Simulation summary

At the r²SCAN+rVV10 level, PbInSeI (space group R3m) shows a NN Pb–Se separation of 3.00 Å, a NN In–Se separation of 3.11 Å and a NN Pb–I separation of 3.33 Å.